NbSbTe (P4/nmm) by DFT-PBEsol (remark: without LO-TO splitting) → highest zone-center phonon frequency 206 cm⁻¹
NaAlTe2 (I-42d) by DFT (LDA) (remark: without LO-TO splitting) → highest zone-center phonon frequency 344 cm⁻¹
LaHfSbO6 (P312) by DFT-PBEsol (remark: without LO-TO splitting) → highest zone-center phonon frequency 650 cm⁻¹
Fe2NiSn (P4/mmm), fixed Ir2NiSn cell by MACE-MPA-0 (machine-learned potential) (remark: without LO-TO splitting) → highest zone-center phonon frequency 226 cm⁻¹